r2SCAN+rVV10 with HSE06 band edges run on monolayer WSeS stacked on monolayer PtTeS finished: conduction band offset of WSeS with respect to PtTeS = 1.19 eV